formula; case; method; remark; quadrupole coupling C_Q of ¹⁷O [MHz]
amorphous InGaZnO4 of low density (5.53 g/cm³); "O atom (bonded to 1 Ga and 2 Zn; to 1 In, 1 Ga and 2 Zn without the defect; 3.33 Å from the defect) at interstitial H (charge -1; as H on metal; nearest metals In at 1.7 Å, Zn at 2.7 Å, In at 2.7 Å, Zn at 3.9 Å and Ga at 3.9 Å)"; HSE06 on r²SCAN geometries; "such values missed their lab check; a learned potential made the glass; usually not the lowest form at this charge; includes a lasting rearrangement of the glass"; 3.09